Compound & Space group & Case & Theory & Result \\
\hline
β-Ge$_3$N$_4$(0001) surface & - & 7.7-Å-thick slab & HSE06 & average distance from each atom to its closest neighbor 1.783 Å; z$_{max}$ − z$_{min}$ of the slab's atomic positions 6.802 Å; min. internuclear distance 1.706 Å \\
BY(100) surface & Cmcm & 7.0-Å-thick slab & r²SCAN+D3(BJ) & surface energy per unit area 1.9 J/m^2 \\